DFT results

Task: estimate the harmonic transition-state theory on RPBE//rev-vdW-DF2 result for the reaction IrCp(CO)2* + H* → Ir(CO)2* + CpH* on Al/Ir-terminated IrAl(110) (remark: a much lower path may exist; DFT didn't follow the whole path).
Answer: log10 of the forward rate constant in s⁻¹ (200 °C, per site at unit coverages) -6.4, log10 of the forward rate constant in s⁻¹ (300 °C, per site at unit coverages) -3.0, log10 of the forward rate constant in s⁻¹ (400 °C, per site at unit coverages) -0.6 and log10 of the backward rate constant in s⁻¹ (300 °C, per site at unit coverages) -4.1

Q: What does DFT-HSE06 give for Ta substituting for Hf in monoclinic hafnium oxide (charge -1, spin 1, about C1 symmetry, nucleus: O with 2 Hf at 2.00 to 2.07 Å and 1 Ta at 2.11 Å, 2.11 Å from the atom with the most spin)?
A: The principal ¹⁷O hyperfine value (smallest in size) is 0.09 MHz, the principal ¹⁷O hyperfine value (middle in size) is 3.77 MHz, the principal ¹⁷O hyperfine value (largest in size) is 6.84 MHz and the core-polarization part of the isotropic ¹⁷O hyperfine coupling is 1.02 MHz.

Task: estimate the rev-vdW-DF2//r2SCAN+rVV10 result for bis(ethylcyclopentadienyl)ruthenium adsorbed on a full inhibitor layer of butanethiol (bound by BuSH → C4H9S* + ½ H2; 5.9 per nm²) on bare Mo(110) (1.54 nm² cell) (remark: not checked against measurements).
Answer: molecular adsorption energy (negative if bound) -0.44 eV

Task: estimate the HSE06-D3(BJ)//r2SCAN+rVV10 result for the reaction AlMe2(OiPr) → AlMe(OiPr)* + Me* (AlMe2(OiPr) = isopropoxodimethylaluminium) on Cu2O(100) with 5.6 bridging OH per 100 Å² (model for the native oxide on copper) (1.43 nm² cell) (remark: r2SCAN+rVV10 missed its lab check on barriers).
Answer: transition-state energy (relative to the separated reactants) -0.57 eV